Calculated properties

When monoclinic BaSe2 (C2/c) is calculated with r2SCAN+rVV10, the bulk modulus K is 35 GPa.
We ran a learned potential, on a structure that the potential relaxed and DFT didn't on Ti2BC (P-3m1) and found that its energy of formation ΔE_f from a machine-learned interatomic potential at the geometry optimized with that potential rather than DFT is -0.868 eV/atom and its energy relative to competing phases from a machine-learning potential, on a geometry optimized with the potential but not with DFT is 41 meV atom⁻¹.
We ran r2SCAN+rVV10 on rhombohedral H3K4N7O21 (R3) (non-spin-polarized) and found that its formation energy is -0.8 eV/atom.
We ran r2SCAN+rVV10 on cubic Bi2S6Zn3 (I-43m) and found that its formation energy is -0.7 eV/atom.
When the (0001) surface of Nb8Sn3C6 (P-6m2) is calculated with r2SCAN+rVV10, the surface energy is 0.4 J m⁻².
When the (40-41) surface of Fe3Al13 (R3c) (no spin) is calculated with r²SCAN, the surface energy is 1.5 J m⁻².
We ran r²SCAN on rhombohedral Ga2Mg3P4 (R-3m) and found that its formation energy is -0.5 eV/atom.
When monoclinic AgIn23S48Sb8 (Pm) is calculated with HSEsol, the formation energy is -0.5 eV/atom.
We ran GGA-PBEsol on tetragonal Ba2CoNi3Si4 (P-4m2) and found that its volume is 18 Å3/atom.
We ran r2SCAN+rVV10 on orthorhombic F5Pa (Cmcm) and found that its calculated density is 6.55 g/cc, its energy above the lowest-energy combination of other phases is 95 meV atom⁻¹ and its cohesive energy E_c is 5.83 eV/atom. When F5Pa (tetragonal, I-42d) is measured, the density is 6.28 g/cm³.
We ran r²SCAN on a (011)-oriented orthorhombic GdH2LiO surface (Pnma) and found that its surface energy is 0.9 J m⁻².
When orthorhombic LaO9P3 (C2221) is calculated with r²SCAN, the formation energy is -2.7 eV/atom.